LaNiPdSi2 (I-4m2), (001) face, outermost layer La, subsurface Si by DFT (r2SCAN) -> vacuum work function 2.4 eV
MgBeSi2P4 (I-4), O on P's site, in the growth that favours it most by r2SCAN with HSE06 band edges -> defect formation enthalpy with the Fermi energy at midgap 1.91 eV